Simulation summary

Crystal & Case & Theory & Maximum long-time d-shell magnetic moment in the paramagnetic phase [μ_B] & Largest equal-time local magnetic moment of any d shell [μ_B] & Quasi-particle mass in units of the bare band mass \\
\hline
L12 PtNi3 & -1.5% uniaxial strain along [110] & PBEsol+DMFT & 0.301 & 1.053 & 1.923 \\